Simulation summary

r2SCAN predicts that LaNi₂Si₂ [I4/mmm] has an average on-site harmonic force constant for lanthanum of 130 N/m, an average on-site harmonic force constant for nickel of 101 N/m and an average on-site harmonic force constant for silicon of 138 N/m.

r²SCAN+U and HSE06 predicts that trirutile CoTa₂O₆ has a largest ωLO among the polar modes of 877 1/cm.

PBEsol + spin-orbit coupling gives Zr₅Sn₃B [P6₃/mcm] an a-axis resistivity at room temperature of 130 μΩ·cm and a ρc(300 K) of 32 μΩ·cm.

r2SCAN predicts that YAgW₂O₈ [C2/m] has a per cent change in a-axis length for a unit-cell volume change of 1 per cent of 0.40, a percent change in lattice parameter b per 1% change in volume of 0.36 and a Δc/c (%) per 1% ΔV/V of 0.37.

PBEsol + spin-orbit coupling predicts that cubic Laves phase HfW₂ has a relative increase in electrical resistivity with temperature at room temperature of 0.36 % per K, a ρ(77 K) of 1.6 μΩ·cm, a 8 nm wire resistivity at room temperature along the best of three axes of 29 μΩ·cm, an electronic mean free path λ at room temperature weighted by contribution to the current of 15 nm, a Drude lifetime τD at room temperature of 21 fs and a Wiedemann–Franz estimate of κe at room temperature of 69 W m⁻¹ K⁻¹.

r2SCAN predicts that Na₂SrP₄O₁₂ [P4/nbm] has a F_vib(50 K) of 91 meV per atom, a F_vib(100 K) of 90 meV per atom, a F_vib(200 K) of 81 meV per atom, a F_vib(298 K) of 67 meV per atom, a F_vib(600 K) of -10 meV per atom and a F_vib(1000 K) of -162 meV per atom.

r2SCAN predicts that SrCaGe [Pnma] has an rms vibrational amplitude of strontium along a single axis at T = 298 K of 0.120 Å, an rms vibrational amplitude of calcium along a single axis at T = 298 K of 0.109 Å and an rms vibrational amplitude of germanium along a single axis at T = 298 K of 0.105 Å.

r2SCAN predicts that SrMnN2 [P21/c] has an rms vibrational amplitude of Sr in the a direction at 298 K of 0.098 Å, a b-axis RMS displacement of Sr at 298 K of 0.099 Å, a u_rms of Sr along c at 298 K of 0.104 Å, an rms vibrational amplitude of Mn in the a direction at 298 K of 0.082 Å, a b-axis RMS displacement of Mn at 298 K of 0.084 Å and a u_rms of Mn along c at 298 K of 0.088 Å.